DFT results

crystal & symmetry & method & highest polar longitudinal frequency [cm-1] \\
\hline
monoclinic SrMoSiO$_5$ & C2/c & r2SCAN+U and PBEsol+U & 975 \\